Computed values

1. monoclinic zirconium oxide, Hᵢ–Hᵢ center, charge -1, spin 1/2, about C1 symmetry, nucleus: Zr with 7 O at 2.04 to 2.31 Å, 4.01 Å from the atom with the most spin: DD-PBE0 on HSE06 geometries (remark: hardly checked against measurements for such a metal; this charge is never the stable one; the orbital term is left out, and may be large; the isotropic part lacks core polarization) axial hyperfine parameter b of ⁹¹Zr (defined by A∥ = a + 2b) 0.76 MHz